Computed values

Formula, Symmetry, System, Theory, Volume per atom [Å3/atom]
Ni3Cu3Sn2, "Amm2, orthorhombic", -1.5% (001) biaxial strain, PBE, 14
Fe2PtPd, "Pmmm, orthorhombic", -, EAM (force field), 13
Mg2NbO4, "Imma, orthorhombic", -, PBE, 12
MoReP2Cl2, P-6m2, at 3 GPa, PBE+D3(BJ), 16
MoSi, "P2_13, cubic", +1.2% (110) biaxial strain, SevenNet-0 (machine-learned potential), 15
SnGeCO, "P3m1, trigonal", -, MACE-MPA-0 (machine-learned potential), 17
KLaPbNbO6, F-43m, at 2.5 GPa, PBEsol, 14
YSc4InN6, "P4mm, tetragonal", -, MACE-MPA-0 (machine-learned potential), 12